Simulation summary

Co1 O6 Sr3 Zn1 [C2/c]; r²SCAN+U; electron effective mass: 14.00 electron masses
C19H25NO8 [P1]; r²SCAN+rVV10; electron effective mass: 3.00 electron masses
O6 Rh1 Y2 Zn1 [P2$_{1}$/c]; r²SCAN; electron effective mass: 14.00 electron masses
KPaAs2 [R-3m]; r²SCAN+rVV10; electron effective mass: 6.90 electron masses
F1 N1 Sn2 Sr6 [Fm$\bar{3}$m]; r²SCAN+rVV10; electron effective mass: 0.09 electron masses
Gd1 K1 Ni1 O3 [Cmcm]; r²SCAN+U; electron effective mass: 7.30 electron masses
Ge6 N8 Sr1 [Imm2]; r²SCAN; electron effective mass: 0.99 electron masses
Rb3Ti2Br9 [Cmc21]; r²SCAN+U+rVV10; electron effective mass: 4.20 electron masses